First-principles data

Nb3B2 in P4/mbm was studied in rev-vdW-DF2, where its cell volume per atom equals 12.6 Å^3/atom.
Within r2SCAN+rVV10, HCHO adsorbed on bare Co(0001) (coverage 1.19 per nm², intact) is found to have a shortest O_ads–Co_surf bond distance of 2.00 Å, a shortest C_ads–Co_surf bond distance of 1.97 Å, a largest change in C–O bond distance upon adsorption of 0.173 Å and a largest change in C–H bond distance upon adsorption of -0.021 Å.
the gas-phase reaction Ti(NEtMe)(OMe)3 → TiH(OMe)3 + MeN=CHMe was studied in r2SCAN-D4//PBE0-D3(BJ) (remark: not checked against measurements), where its heat of reaction at 298 K (ΔH, negative if exothermic) equals 174.4 kJ/mol.
Within r2SCAN, Mg-doped wurtzite ZnO with Mg on 25% of cation sites, confined to alternate (0001) planes (fully relaxed Zn$_{36}$Mg$_{12}$O$_{48}$ supercell) (remark: not checked against measurements) is found to have an open-circuit longitudinal sound velocity along the c axis of 6.74 km s⁻¹.